Computed values

HSE06 run on LaAuZn2(001) surface (Cmcm, No. 63), 6.8 Å thick layer (remark: doubtful: it includes the strain energy of another functional's geometry) finished: surface energy per unit area = 1.0 J/m^2
PET-OMAD-S (machine-learned potential) run on Na3LiH4Se4 (P2, No. 3) finished: arithmetic mean of the Voigt and Reuss shear moduli = 2.80 GPa, Young's modulus (Voigt–Reuss–Hill average) = 7.82 GPa, maximum phonon frequency at Γ (simulation cell) = 2260 cm^-1, Hill-averaged Poisson ratio = 0.398, longitudinal wave speed cL in a polycrystal = 2.606 km s⁻¹, transverse wave speed cT in a polycrystalline solid = 1.073 km s⁻¹
TM run on perovskite LuGaO3(001) surface, 10.3 Å thick layer finished: calculated Eg = 2.6 eV
r²SCAN+rVV10 run on Rh2NiAl3 (P4/mmm) finished: mean density of states in a window of roughly ±0.4 eV centred on EF = 0.368 states/eV per atom
GAM run on Ti2Se3 (P2_1/m, No. 11) finished: mean density of states in a window of roughly ±0.2 eV centred on EF = 0.583 states/eV per atom
mBEEF run on Eu2Ir3Pt (R-3m, No. 166) (remark: doubtful: it includes the strain energy of another functional's geometry) finished: enthalpy of mixing ΔH_mix from the Fd-3m end members EuPt2 and EuIr2 = 4.741 meV atom⁻¹
r2SCAN run on BaPt2Al2 (P4/nmm, No. 129) finished: mean density of states in a window of roughly ±0.2 eV centred on EF = 0.539 states/eV per atom
HSE06 run on Mg2Sn5 (P4/mbm), Pb substituting for Sn (site 1 of 2), 10% Pb (remark: doubtful) finished: mean density of states in a window of roughly ±0.4 eV centred on EF = 0.395 states/eV per atom
PET-OMat-S (machine-learned potential) run on InNiO3 (R3c, No. 161) finished: volume = 11 Å³/atom
HSE06+D3(BJ) run on WMo2S6 (Cm, No. 8) finished: calculated direct band gap = 1.400 eV, hole effective mass mh* harmonically averaged over directions = 0.740 m0
HSE06 run on Mn2Fe3Pd(010) surface (C2/m, No. 12), 3.5 Å thick layer finished: net magnetization = 3.0 Bohr magnetons per atom
r2SCAN run on Cd5STe3Se (Cm) finished: mean density of states in a window of roughly ±0.4 eV centred on EF = 0.285 states/eV per atom
rVV10 run on AuAs2F12 (P-1, No. 2), chlorine on the fluorine site (site 5 of 6), site fraction 1/24 finished: mean density of states in a window of roughly ±0.4 eV centred on EF = 0.184 states/eV per atom
LDA run on Sc2Pd2Sn(0001) surface (R-3m, No. 166), 4.9 Å thick layer (remark: doubtful) finished: vacuum work function = 3.2 eV
HSE12 run on Ti2NbCN2(001) surface (I4/mmm, No. 139), 12.8 Å thick layer (remark: doubtful: it includes the strain energy of another functional's geometry) finished: surface energy per unit area = 1.4 J/m^2
r2SCAN run on Mn4GaAl5(100) surface (C2/m, No. 12), 11.8 Å thick layer finished: net magnetization = 1.3 Bohr magnetons per atom